Simulation summary

At the MS-PBEl level, GeS2 (space group I-42d, No. 122) shows a calculated widest gap near the Fermi level of 3.041 eV and a calculated gap between filled and empty levels of 3.041 eV. In the lab, GeS2 (amorphous) shows an optical gap of 3.15 eV.